DFT results

ScRh3B [Pm-3m, #221], cell and coordinates from the r²SCAN meta-GGA; LAK + Boltzmann transport with a constant mean free path (remark: the same calculation in r2SCAN missed its lab check); ordinary weak-field Hall coefficient at 295 K (negative if electron-like) 1.16 ×10⁻¹⁰ m³/C